monoclinic HfO$_{2}$ (space group P2$_{1}$/c), Nb atom occupying a Hf lattice site adjacent to a Lu atom occupying a Hf lattice site ($\mathrm{Nb_{Hf}}$–$\mathrm{Lu_{Hf}}$), charge state -1, total spin 1/2, approximate point group C1; DD-PBE0 on HSE06 geometries; summed spin population Σρ(Hf): 0.04 electrons; summed spin population Σρ(Lu): 0.00 electrons; summed spin population Σρ(Nb): 0.76 electrons; summed spin population Σρ(O): 0.20 electrons
HfZrO4 (space group Pc), La on Zr's site next to Ta on Hf's site, polar orthorhombic phase, Hf and Zr in alternate (001) planes, charge -1, spin 1/2, about C1 symmetry; PBEsol on HSE06 geometries; summed spin population Σρ(Hf): 0.03 electrons; summed spin population Σρ(La): 0.00 electrons; summed spin population Σρ(O): 0.26 electrons; summed spin population Σρ(Ta): 0.54 electrons; summed spin population Σρ(Zr): 0.17 electrons